Simulation summary

- aminated monoclinic HfO2(001), with 3.8 bridging NH2 and 3.8 bridging OH per nm², F atom (in C4F5; bonded to C; F-C 1.36 Å) of reacted hexafluorobutadiene (split into C4F5 (on O) and F (on Hf)), coverage 0.95 per nm²: HSE06 ΔSCF on r²SCAN+rVV10 geometries (remark: not checked against measurements; the surface is metastable, as it has a lower form; other products may be lower; less sure, as electrons probably drifted into a level that the hole pulls down) core-level F 1s binding-energy shift (relative to F bonded to C in gaseous C4F6, F-C 1.35 Å) -2.03 eV
- perovskite (BaZrO3)_8 containing 1 substitutional Zn at Ba positions, stress-free, space group P1, pseudocubic axes a ≤ b ≤ c: r²SCAN+rVV10 (remark: not checked against measurements) lattice constant a 4.160 Å, lattice constant b 4.186 Å, lattice constant c 4.194 Å, volume per formula unit 73.03 Å³, mean bond angle at the anions that join octahedra 166.5 degrees, largest deviation of a cell angle from 90° 0.6 degrees
- ZrSiO4 (I41/amd), Al on Si's site next to N on O's site, charge +3, spin 1/2, about C1 symmetry: PBEsol on HSE06 geometries net spin on all the Al atoms 0.00 electrons, net spin on all the N atoms 0.66 electrons, net spin on all the O atoms 0.29 electrons, net spin on all the Si atoms 0.00 electrons, net spin on all the Zr atoms 0.04 electrons
- C-type Y2O3, Ca_Y defect, on the Y site with 6 O neighbours at a mean 2.28 Å, net spin 2 μB at charge +1 and 1 μB at charge 0: DD-r²SCAN (remark: the same atoms are lower as another defect; the host also self-traps holes; such values missed their lab check) vertical photoionization energy (hole release from charge +1) 2.52 eV
- 4-atom Fe cluster on α-cristobalite SiO2(101) at 4.9 F nm⁻², lowest heaped or upright form: r²SCAN+rVV10 shortest Fe-Fe distance within the cluster 2.22 Å, shortest distance to a surface O atom 2.03 Å, net Bader charge on the cluster 1.05 e, net Hirshfeld spin moment on the cluster 11.9 μB, adhesion energy against the free cluster frozen in this shape (positive if bound) 0.96 eV
- SiHI2 on the Si-terminated (112) surface of tetragonal MoSi2 bearing 1.8 C6H6 species per nm², 1.65 nm² cell: rev-vdW-DF2 (remark: this method missed its lab check on clean surfaces; an adsorbed state may be short-lived; the clean surface's cell may differ in width) change in adsorption energy from the clean surface (positive if weaker) 0.08 eV
- amorphous In-Zn oxide (In:Zn = 1:2), O atom (bonded to 2 In and 2 Zn; to 2 In and 1 Zn without the defect; 3.73 Å from the defect) at an O vacancy holding one H (charge -1; as H on metal; the missing O was bonded to 2 In and 2 Zn; nearest metals In at 1.9 Å, Zn at 2.1 Å, Zn at 2.1 Å, In at 2.2 Å and Zn at 3.5 Å): r²SCAN (remark: not checked against measurements; a learned potential made the glass; it may ionize in a larger cell; metals trap two of the electrons, and in HSE06 such forms are almost never as stable as charge +1; without the cell's charged background, about 0.2 eV higher per unit of positive charge; with the core hole its sign may differ) initial-state O 1s binding-energy shift (relative to its element's mean in the defect-free film) -0.34 eV, initial-state O 1s binding-energy shift (relative to the same atom without the defect) -0.12 eV
- F added to a Si dangling bond backed by two C and one N, near the interface between nitrided SiO2 and the (11-20) face of 4H-SiC, 0.7 Å into the 4H-SiC from interface 1: HSE06 (remark: one site in one model) net spin moment (charge state 0) 0.00 μB, length of the F atom's shortest bond, to Si (charge state 0) 1.589 Å, intrinsic atomic orbital (IAO) charge of the F atom (charge state 0) -0.53 e